First-principles data

| Formula | Symmetry | System | Functional | Atomic volume [Å³/atom] |
|---|---|---|---|---|
| Y3Fe3Sb4 | Fdd2 | - | GGA-PBE | 22.3 |
| PbSrNb2O6 | P4/mmm | +2.4% biaxial strain in the (001) plane | GGA-PBE | 13.9 |